Simulation summary

At the ωB97X-D3(BJ) level, gaseous MoCl(NCMe)2⁻ (singlet, anion of: bis(acetonitrile)chloromolybdenum) shows a Mo-Cl distance of 2.361 Å, a Mo-N distance (center to ligand) of 1.977 Å, a Cl-Mo-N angle of 113 degrees and a N-Mo-N angle of 129 degrees. According to ωB97X-D3(BJ), the gas-phase formation of MoO2(OH)2 and HCl from MoO2(OH)Cl and H2O by protonolysis has a Mo-Cl distance (reacting bond in the first reactant) of 2.26 Å, a Mo-Cl Mayer bond order (reacting bond in the first reactant) of 0.97, a Hirshfeld charge on the Mo in the first reactant of 0.96 e, a H-O distance (reacting bond in the second reactant) of 0.96 Å and a H-O Mayer bond order (reacting bond in the second reactant) of 1.00.